{"formula": "Si (silicon)", "sg": "Fd-3m", "case": "interstitial As at the perfect screw dislocation, Burgers vector 1/2⟨110⟩, line along ⟨110⟩, core structure: glide set, reconstructed with a double period, one defect per 15.4 Å of line", "xc": "DFT-r2SCAN", "remark": "not checked against measurements", "Fermi level above the bulk VBM at which the defect in the bulk changes between charge states +3 and 0 [eV]": 0.16, "Fermi level above the bulk VBM at which the defect in the bulk changes between charge states 0 and -1 [eV]": 0.51}